DFT results

NaH₂S₂O₄ (C2, monoclinic), As_S (2-fold site), 1 of 8 replaced by WC (remark: doubtful: it includes the strain energy of another functional's geometry) → substitutional energy 1.21 eV
cubic perovskite SrTiO₃, Se_O, 1 of 24 replaced by PBEsol (remark: doubtful: the cell's symmetry or starting geometry may have kept it from a lower structure) → substitutional energy 6.24 eV
LaPt₃Al₂ (P6/mmm, hexagonal), Sn_Al, 1 of 12 replaced by r2SCAN+SOC (remark: doubtful: it includes the strain energy of another functional's geometry) → substitutional energy 1.53 eV
Tl₂TiFCl₄ (P4/mmm, tetragonal), Se_Cl, 1 of 16 replaced by r²SCAN → substitutional energy 1.48 eV